First-principles data

AlPt₅Zn₂ in Pbam, (100) facet, slab thickness = 10.8 Å by PET-OMat-S (machine-learned potential) => surface energy 1.63 J/m2
La₄ScY₄ in I4/mmm, (101) facet, slab thickness = 9.1 Å by HSE06 (remark: doubtful: it includes the strain energy of another functional's geometry) => surface energy 1.01 J/m2
ThCr2Si2-type TbFe2Ge2 in I4/mmm, (100) surface, 5.9 Å film by PBEsol => surface energy 2.01 J/m2
Mg₂O₄Zr in C2/m, (010) facet, slab thickness = 5.0 Å by r2SCAN+rVV10 => surface energy 1.90 J/m2
Nb₂O₆Ta in P4₂/mnm, (001) facet, slab thickness = 17.5 Å by PBEsol => surface energy 1.26 J/m2
double perovskite La₂LiO₆Re, (010) facet, slab thickness = 8.5 Å by HSE06 => surface energy 1.09 J/m2
W2Mo in Cmcm, (001) surface, 8.9 Å film by PET-OMat-S (machine-learned potential) => surface energy 3.06 J/m2
LaCu2InO4 in P-3m1, (11-20) surface, 9.0 Å film by PBEsol => surface energy 0.58 J/m2
Ni₄Pd₄Rh in I4/mmm, (110) facet, slab thickness = 11.2 Å by HSE06 (remark: doubtful: it includes the strain energy of another functional's geometry) => surface energy 1.06 J/m2
ZrNiCuAl in F-43m, (110) surface, 6.5 Å film by r2SCAN+rVV10 => surface energy 2.12 J/m2
MoTaW in I4mm, (110) facet, slab thickness = 13.5 Å by PBEsol => surface energy 3.23 J/m2
CuMgPd₂ in Fm3̄m, (110) facet, slab thickness = 4.3 Å by HSE06 (remark: doubtful: it includes the strain energy of another functional's geometry) => surface energy 1.31 J/m2
Mo₈NbW₃ in Cmmm, (010) facet, slab thickness = 9.4 Å by BEEF-vdW (remark: doubtful: it includes the strain energy of another functional's geometry) => surface energy 3.50 J/m2
GaSi₃Ti₂ in Amm2, (010) facet, slab thickness = 7.1 Å by r2SCAN => surface energy 2.15 J/m2
LaMg₅Sr₄ in P4/mmm, (101) facet, slab thickness = 12.0 Å by PBEsol => surface energy 0.70 J/m2
Fr2Na3Br5 in C2/m, (010) surface, 4.7 Å film by PBEsol => surface energy 0.15 J/m2